CaFeGdH6 (No. 216)
functional: r2SCAN
remark: the magnetic order is undecided
net spin moment: 0.89 μ_B/atom

gudmundite (FeSSb)
functional: r2SCAN
net spin moment: 0.00 μ_B/atom

AlB2-type ScZn2
functional: r²SCAN+rVV10
net spin moment: 0.00 μ_B/atom

Ca2H6Rh (No. 164)
functional: r2SCAN
net spin moment: 0.00 μ_B/atom

Ni3PdN (Pm-3m)
functional: r2SCAN
net spin moment: 0.37 μ_B/atom

FSbSr (No. 129)
functional: r²SCAN+rVV10
net spin moment: 0.00 μ_B/atom

CTlZr2 (No. 194)
functional: r2SCAN
net spin moment: 0.00 μ_B/atom

GaInNa2Te4 (No. 82)
functional: r²SCAN+rVV10
net spin moment: 0.00 μ_B/atom

As8O11 (No. 2)
functional: r2SCAN
net spin moment: 0.00 μ_B/atom

Ba7Ca (No. 229)
functional: r2SCAN
net spin moment: 0.00 μ_B/atom

AsHgO6V (No. 143)
functional: r²SCAN+rVV10
net spin moment: 0.00 μ_B/atom

AsLi (No. 19)
functional: r2SCAN
net spin moment: 0.00 μ_B/atom

Na2PtH3 (Immm)
functional: r2SCAN
net spin moment: 0.00 μ_B/atom

CeCo2Be2B4 (Immm)
functional: PBE
net spin moment: 0.00 μ_B/atom

MoTa2 (No. 164)
functional: r2SCAN
net spin moment: 0.00 μ_B/atom

Mo2S2Se4W (No. 187)
functional: r²SCAN+D4
net spin moment: 0.00 μ_B/atom